{"compound": "tetragonal LiCa2LaTi4O12", "space_group": "I4/mmm, tetragonal", "system": "at 4 GPa", "method": "B3LYP", "theoretical band gap [eV]": 3.80}
{"compound": "WO3", "space_group": "Pm-3m", "system": "-3% uniaxial strain along [110]", "method": "vdW-DF-C09", "lowest optical phonon at the zone centre (negative if imaginary) [cm⁻¹]": -263.7}
{"compound": "cubic YIn3N4", "space_group": "Pm-3m, cubic", "method": "DFT (PBEsol)", "density [g/cm³]": 7.762, "mean distance to the nearest neighbour [Å]": 2.357, "lattice constant a [Å]": 4.713, "mean distance from the In site to its 6 nearest neighbours [Å]": 2.357}
{"compound": "tetragonal FeCo2Ni", "space_group": "P4/mmm, tetragonal", "method": "EAM (force field)", "shear modulus (Hill average) [GPa]": 57.15, "Young's modulus (Hill average) [GPa]": 153.3, "elastic constant C11 [GPa]": 192.0, "elastic constant C12 [GPa]": 144.9, "elastic constant C13 [GPa]": 146.7, "elastic constant C33 [GPa]": 190.2}
{"compound": "orthorhombic BaSrPb2O6", "space_group": "Imm2, orthorhombic", "system": "+3% shear strain between [100] and [010]", "method": "PBE0@PBE", "theoretical band gap [eV]": 1.48}
{"compound": "BiSb5Te9", "system": "two-dimensional crystal, +2% uniaxial strain in its plane, at right angles to a shortest lattice vector", "method": "HSE06@PBE", "theoretical band gap [eV]": 0.95}
{"compound": "monoclinic Pb4ZnS2Te3", "space_group": "Cm, monoclinic", "method": "SCAN", "remark": "doubtful", "mean electron mass [m_e]": 0.30}
{"compound": "trigonal Al8Te2Se3S3", "space_group": "P3m1, trigonal", "system": "on the lattice of Ga8Te2Se3S3", "method": "PET-OMat-S+D3(BJ) (machine-learned potential)", "lowest optical phonon at the zone centre (negative if imaginary) [cm⁻¹]": -41.61}